First-principles data

## Na$_{2}$NiC$_{2}$O$_{6}$ [R$\bar{3}$]
r²SCAN results
largest on-site spin moment: 1.720 μ_B

## HfVS4 [C2/m], spins alternating (010) planes
HSEsol results
largest on-site spin moment: 1.317 μ_B

## MgVPCl [P4/mmm]
r2SCAN+rVV10 results
largest on-site spin moment: 2.557 μ_B

## GdTlSeTe [R3m]
optB86b-vdW+U results
largest on-site spin moment: 6.878 μ_B

## CoZnTe2 [P-4m2], +1.5% biaxial strain in the (001) plane
BLYP results
largest on-site spin moment: 1.822 μ_B

## TaNb$_{2}$Co$_{8}$Ni [Pmm2]
GGA-PBEsol results
largest on-site spin moment: 0.606 μ_B

## TiAlSc2O6 [R32]
SCAN results
largest on-site spin moment: 0.781 μ_B

## Sr$_{2}$TiMnO$_{6}$ [P4/mmm], +2% strain along [100], no Poisson relaxation
LAK results
remark: not the ground state
largest on-site spin moment: 2.733 μ_B

## Ho$_{2}$O$_{2}$S [P$\bar{3}$m1]
B3LYP results
largest on-site spin moment: 3.936 μ_B
experiment: ordered moment = 7.9 μB (for Ho, 1.5 K)

## Ce2Cl3Br3 [Pm]
PBE+D3 results
largest on-site spin moment: 0.953 μ_B

## NaFeF$_{4}$ [P2$_{1}$/c]
r²SCAN results
largest on-site spin moment: 4.250 μ_B

## Ba$_{4}$Cr$_{3}$O$_{10}$ [I4/mmm]
r²SCAN results
largest on-site spin moment: 2.420 μ_B